1. N on Si's site with added H near the interface of SiO2 on Si0.75Ge0.25(001) strained to Si, 8.1 Å into the Si0.75Ge0.25 from interface 1: DFT-r2SCAN (remark: one site in one model; shallow levels aren't counted; the passivant doesn't stay bonded at the defect) thermodynamically stable charge state for all Fermi levels in the Si0.75Ge0.25 gap 0.00 e
2. V_Ge near the interface of HfO2/SiO2 on Si0.75Ge0.25(001) strained to Si, 1.7 Å into the Si0.75Ge0.25 from interface 4, the lower (001) face of Si0.75Ge0.25 against SiO2, at a site bonded to 4 Si: DFT-HSE06 (remark: one site in one model; shallow levels aren't counted; includes a wider rearrangement of the stack; the defect moves or rebonds away from this site) thermodynamically stable charge state for all Fermi levels in the Si0.75Ge0.25 gap 0.00 e
3. B on Si's site near the interface of pseudomorphic Si0.75Ge0.25 on Si(001), 7.6 Å into the Si0.75Ge0.25 from interface 1: DFT-r2SCAN (remark: one site in one model; shallow levels aren't counted) thermodynamically stable charge state for all Fermi levels in the Si0.75Ge0.25 gap -1 e